Computed values

Formula; Space group; System; Theory; Remark; Highest-frequency Γ mode without LO–TO splitting [cm⁻¹]
MgVO3; Cmcm; +1.6% biaxial strain in the (100) plane; HSE; without LO-TO splitting; 997
MgCdZn2TeSe3; Cm; +1.5% shear strain between [010] and [001]; GGA-PBEsol; without LO-TO splitting; 292
PdIn3; Cmcm; -; GGA-PBEsol; without LO-TO splitting; 209
Sr2IrPtN2; Pmmm; -; MACE-MPA-0 (machine-learned potential); without LO-TO splitting; 749
HfZr2NbN4; Pmm2; -; PET-OMat-S (machine-learned potential); without LO-TO splitting; 626
Mg2Cd3SeTe4; R3m; +1.6% biaxial strain in the (10-10) plane; PET-MAD-S 1.6 (machine-learned potential); without LO-TO splitting; 298
ScInN2; R-3m; -; GGA-PBEsol; without LO-TO splitting; 582
In2Au3Sb5; R3m; -; PET-MAD-S 1.6 (machine-learned potential); without LO-TO splitting; 169
Au2AgZn; P4/mmm; at 6 GPa; GGA-PBEsol; without LO-TO splitting; 195
Ba2Pb2As2O; I4/mmm; -; GGA-PBEsol; without LO-TO splitting; 210
Mg5S4Te; I-4m2; +2.25% biaxial strain in the (001) plane; HISS; without LO-TO splitting; 383
VW; Fd-3m; -; LDA; without LO-TO splitting; 297
SrCu2Sn2; C2/m; -; PET-MAD-S 1.6 (machine-learned potential); without LO-TO splitting; 205
Ta2Si3C5; P3m1; -1.5% uniaxial strain along [0001]; SevenNet-l3i5 (machine-learned potential); without LO-TO splitting; 863
LiAgIn2Se3Te; P1; -; r²SCAN; without LO-TO splitting; 323
InGeSb2; R-3m; -; optB88-vdW; without LO-TO splitting; 125
MgHgZn2Te4; P-4m2; -; r²SCAN; without LO-TO splitting; 283
V2Ru; P4/mmm; -; GGA-PBEsol; without LO-TO splitting; 323
YPd2Al; P63/mmc; at 12 GPa; HSE12; without LO-TO splitting; 326
ZnHg3Se2Te2; Cmm2; -; Stillinger-Weber (force field); without LO-TO splitting; 286
infinite-layer CaFeO2; P4/mmm; -; GGA-PBEsol; without LO-TO splitting; 612
HfCu2Zn; P4/mmm; -; PET-MAD-S 1.6 (machine-learned potential); without LO-TO splitting; 197
Sc2MgO4; R3m; -; MACE-MPA-0 (machine-learned potential); without LO-TO splitting; 584
SrAg2GaSn; Imm2; -; r²SCAN; without LO-TO splitting; 198